First-principles data

| Crystal | Symmetry | Method | Remark | Result | experiment |
|---|---|---|---|---|---|
| Cs2PdBr6 | Fm-3m | PBE | - | formation energy from the elements -1.03 eV per atom | - |
| Na2Pd4Pt3S8 | Immm | r²SCAN+rVV10 | - | magnetic moment per atom 0.00 Bohr magnetons per atom | - |
| Rb2Se4SmTi | R-3m | r²SCAN+rVV10 | 4f moments left out | maximum atomic magnetic moment μ_max 0.88 μ_B; magnetic polarization J 0.00 T; energy by which FM order is favored over the best competing order -3 meV per magnetic atom | - |
| Au3Sb4Y3 | I-43d | GLLB-SC | - | computed E_g (GLLB-SC) 0.91 eV | - |
| cubic F6K2Si | - | r²SCAN+rVV10 | - | formation energy from the elements -3.46 eV per atom | formation enthalpy = -2956 kJ/mol, or -3.4041 eV/atom (298 K) |
| Cu2HfP2 | P-3m1 | HSE06 | - | magnetic moment per atom 0.00 Bohr magnetons per atom | - |
| Ba2InO6Ta | Fm-3m | r²SCAN | - | decomposition energy per O2 released 7.28 eV per molecule; first-stage gravimetric O2 release capacity 4.2 % | - |
| Ag2TiF8 | P1 | r²SCAN+U | - | maximum atomic magnetic moment μ_max 0.50 μ_B; magnetic polarization J 0.00 T; energy by which FM order is favored over the best competing order -25 meV per magnetic atom | - |
| Re3Ru2V | P-62m | r²SCAN | - | density 15.91 g/cm³; cohesive energy (E_coh) 6.66 eV per atom; DOS at the Fermi level 1.134 per eV per atom | - |
| Cr3NaS8V2 | Cm | r²SCAN | - | maximum atomic magnetic moment μ_max 2.74 μ_B; magnetic polarization J 0.32 T; magnitude of the spin polarization at the Fermi level 100 %; energy by which FM order is favored over the best competing order -23.1 meV per magnetic atom | - |
| B2Gd | Fd-3m | r²SCAN | - | shear modulus G 95 GPa; Young's modulus 232 GPa | - |
| BaSe4SnSr2 | P4/mmm | r²SCAN | - | atomic volume 31.7 Å³ per atom | - |